compound & functional & remark & result \\
\hline
SiO2(100) [P41212]/LiZnN(110) heterojunction & r²SCAN+rVV10 with HSE06 band edges & - & valence band step from LiZnN to SiO2 -3.98 eV; conduction band step from LiZnN to SiO2 1.68 eV \\
CsF(110)/ZnSnAs2(110) heterojunction, lattice match 2 & r²SCAN+rVV10 with HSE06 band edges & - & valence band step from ZnSnAs2 to CsF -4.28 eV; conduction band step from ZnSnAs2 to CsF 2.42 eV \\
PbF2(110)/InP(110) heterojunction & r²SCAN+rVV10 with HSE06 band edges & - & valence band step from InP to PbF2 -2.47 eV; conduction band step from InP to PbF2 1.58 eV \\
LiF(100)/HgCdTe2(001) [zincblende (100)] heterojunction & r²SCAN+rVV10 with HSE06 band edges & - & valence band step from HgCdTe2 to LiF -4.91 eV; conduction band step from HgCdTe2 to LiF 6.51 eV \\
Nd2O3(01-11)/trigonal La2O3(01-11) heterojunction & r²SCAN+rVV10 with HSE06 band edges & 4f levels left out & valence band step from La2O3 to Nd2O3 -0.0362 eV; conduction band step from La2O3 to Nd2O3 -0.0377 eV \\
LiBr(100)/CuGaS2(110) heterojunction, lattice match 3 & r²SCAN+rVV10 with HSE06 band edges & - & valence band step from CuGaS2 to LiBr -1.91 eV; conduction band step from CuGaS2 to LiBr 2.04 eV \\
P42/nmc ZrO2(001) on F-43m GaAs(100) & r²SCAN+rVV10 with HSE06 band edges & - & valence band step from GaAs to ZrO2 -4.53 eV; conduction band step from GaAs to ZrO2 -0.139 eV \\
R-3m SrCN2(01-12) on Pm-3m SrZrO3(100) & r²SCAN+rVV10 with HSE06 band edges & - & valence band step from SrZrO3 to SrCN2 0.855 eV; conduction band step from SrZrO3 to SrCN2 0.414 eV \\
hexagonal BN(0001)/Ca2PI(0001) heterojunction & r²SCAN+rVV10 with HSE06 band edges & - & valence band step from Ca2PI to BN -1.18 eV; conduction band step from Ca2PI to BN 2.01 eV \\
NaMgF3(010)/SrWO4(001) heterojunction & r²SCAN+rVV10 with HSE06 band edges & - & valence band step from SrWO4 to NaMgF3 -1.38 eV; conduction band step from SrWO4 to NaMgF3 2.28 eV \\
R-3c Al2O3(01-12) on I41/a SrZnF4(101) & r²SCAN+rVV10 with HSE06 band edges & - & valence band step from SrZnF4 to Al2O3 2.10 eV; conduction band step from SrZnF4 to Al2O3 2.64 eV \\
AlN(10-10)/Mg4Ta2O9(0001) heterojunction & r²SCAN+rVV10 with HSE06 band edges & - & valence band step from Mg4Ta2O9 to AlN 1.95 eV; conduction band step from Mg4Ta2O9 to AlN 1.71 eV \\
P63/mmc MoS2(0001) on F-43m CdTe(111)B & r²SCAN+rVV10 with HSE06 band edges & - & valence band step from CdTe to MoS2 -0.576 eV; conduction band step from CdTe to MoS2 -0.421 eV \\
Fdd2 PdF4(100) on P42/mnm SnO2(101) & r²SCAN+rVV10 with HSE06 band edges & - & valence band step from SnO2 to PdF4 -0.375 eV; conduction band step from SnO2 to PdF4 -0.272 eV \\
NaBr(110)/CuAlTe2(110) heterojunction & r²SCAN+rVV10 with HSE06 band edges & - & valence band step from CuAlTe2 to NaBr -3.16 eV; conduction band step from CuAlTe2 to NaBr 0.0667 eV \\
LiBr(100)/rhombohedral BaTiO3(11-20) heterojunction & r²SCAN+rVV10 with HSE06 band edges & - & valence band step from BaTiO3 to LiBr 1.06 eV; conduction band step from BaTiO3 to LiBr 3.53 eV \\
LiCl(100)/Ba2ZrS4(001) heterojunction, lattice match 2 & r²SCAN+rVV10 with HSE06 band edges & - & valence band step from Ba2ZrS4 to LiCl -2.43 eV; conduction band step from Ba2ZrS4 to LiCl 4.10 eV \\
CaF2(111)/MgSb2O6(001) heterojunction & r²SCAN+rVV10 with HSE06 band edges & - & valence band step from MgSb2O6 to CaF2 -2.13 eV; conduction band step from MgSb2O6 to CaF2 4.09 eV \\
CaO(100)/BaMgF4(010) heterojunction & r²SCAN+rVV10 with HSE06 band edges & - & valence band step from BaMgF4 to CaO 4.47 eV; conduction band step from BaMgF4 to CaO 0.321 eV \\
AlN(11-20)/Zn2PN3(100) heterojunction & r²SCAN+rVV10 with HSE06 band edges & - & valence band step from Zn2PN3 to AlN -0.118 eV; conduction band step from Zn2PN3 to AlN 1.31 eV \\
BaF2(111)/As2Te3(001) heterojunction & r²SCAN+rVV10 with HSE06 band edges & - & valence band step from As2Te3 to BaF2 -4.27 eV; conduction band step from As2Te3 to BaF2 3.90 eV \\
BaHI(001)/SiC2N4(100) heterojunction & r²SCAN+rVV10 with HSE06 band edges & - & valence band step from SiC2N4 to BaHI 3.99 eV; conduction band step from SiC2N4 to BaHI 1.92 eV \\
BP(110)/Ta2O5(110) heterojunction & r²SCAN+rVV10 with HSE06 band edges & - & valence band step from Ta2O5 to BP 2.84 eV; conduction band step from Ta2O5 to BP 0.107 eV \\
CuCl(110)/Ca2Al2O5(010) heterojunction & r²SCAN+rVV10 with HSE06 band edges & - & valence band step from Ca2Al2O5 to CuCl 2.07 eV; conduction band step from Ca2Al2O5 to CuCl -0.858 eV \\
SrHCl(001)/InSe(0001) [P63/mmc] heterojunction & r²SCAN+rVV10 with HSE06 band edges & - & valence band step from InSe to SrHCl -1.27 eV; conduction band step from InSe to SrHCl 2.65 eV \\
ZnAl2O4(111)/hexagonal GaN(11-20) heterojunction & r²SCAN+rVV10 with HSE06 band edges & - & valence band step from GaN to ZnAl2O4 -0.704 eV; conduction band step from GaN to ZnAl2O4 2.14 eV \\
CdF2(110)/Ca2GeO4(010) heterojunction & r²SCAN+rVV10 with HSE06 band edges & - & valence band step from Ca2GeO4 to CdF2 -2.28 eV; conduction band step from Ca2GeO4 to CdF2 -2.51 eV \\
NaCl(100)/Ge(100) heterojunction, lattice match 3 & r²SCAN+rVV10 with HSE06 band edges & - & valence band step from Ge to NaCl -4.01 eV; conduction band step from Ge to NaCl 2.00 eV \\
CaZrO3(010)/Ca4P2O(110) heterojunction & r²SCAN+rVV10 with HSE06 band edges & - & valence band step from Ca4P2O to CaZrO3 -3.35 eV; conduction band step from Ca4P2O to CaZrO3 0.251 eV \\
KCl(100)/SrS2(112) heterojunction, lattice match 2 & r²SCAN+rVV10 with HSE06 band edges & - & valence band step from SrS2 to KCl -3.37 eV; conduction band step from SrS2 to KCl 0.851 eV \\
R-3c Al2O3(01-12) on Pnma YFeO3(110) & r²SCAN+rVV10 with HSE06 band edges & - & valence band step from YFeO3 to Al2O3 -1.01 eV; conduction band step from YFeO3 to Al2O3 3.55 eV \\
BaS(100)/cubic CdS(110) heterojunction & r²SCAN+rVV10 with HSE06 band edges & - & valence band step from CdS to BaS -0.197 eV; conduction band step from CdS to BaS 0.759 eV \\